First-principles data

A sheet of SnCdO2 was studied in HSE06 (remark: doubtful), where its electron affinity equals 3.5 eV.